First-principles data

(110)-oriented monoclinic In$_2$Li$_2$SiSe$_6$ surface in #9 by r2SCAN+rVV10 => surface formation energy 0.40 J m⁻²
SrTiN2 in P4/nmm by r2SCANh => mean atomic volume 14.4 A^3/atom
(01-15)-oriented rhombohedral Ta$_2$ZrC$_2$ surface in #166 by DFT (r2SCAN) => surface formation energy 2.23 J m⁻²
cubic ReW$_2$Ti in #216 by DFT (r2SCAN) => D$_{calc}$ 16.20 g/cm^3, formation energy with respect to competing phases 36 meV per atom, cohesive energy E$_c$ 7.28 eV atom⁻¹, density of states at the Fermi level 0.43 per eV per atom